Computed values

Crystal	Symmetry	System	Theory	Remark	Net spin moment of the cell [μB]	Largest spin moment on one atom [μB]
K2RuF2Cl4	C2/m	neutral Ru vacancy, 36-atom cell	N12	-	6.001	1.781
orthorhombic ordered In0.6Ga0.4P	No. 44	neutral Ga-on-P antisite defect (GaP) (site 1 of 3), calculated in a cell of 30 atoms	DFT-r2SCAN	doubtful	0.333	0.052
BaV3O8	P21/m	Cl substituting for O (site 6 of 6), 6.25% Cl	DFT-PBEsol	-	3	0.668
orthorhombic Rb2Co2NiS4	No. 69	neutral Ni vacancy (VNi), calculated in a cell of 36 atoms	DFT-PBEsol	-	10	1.063